LAK on r2SCAN geometries run on amorphous In-Ga-Zn oxide (In:Ga:Zn = 4:1:1), O atom (bonded to 1 In, 2 Ga and 1 Zn; 2.68 Å from the defect) at interstitial H (charge +1; as a hydroxyl; nearest metals Ga at 2.4 Å, In at 2.7 Å, In at 2.7 Å, Ga at 2.9 Å and Ga at 3.1 Å) (remark: such values missed their lab check; a learned potential made the glass) finished: quadrupole coupling C_Q of ¹⁷O = 3.90 MHz